DFT results

Compound	Symmetry	System	Theory	Volume [Å³/atom]
Nb6MnTl	#200	-	GGA-PBEsol	17
Ta5Cr	P-3m1	-	MACE-MPA-0 (machine-learned potential)	17
TaNi4Al5	P4/mmm	+1.5% biaxial strain in the (001) plane	GGA-PBEsol	13
HgCd2SSe2	Cm	-	PET-OMat-S+D3(BJ) (machine-learned potential)	28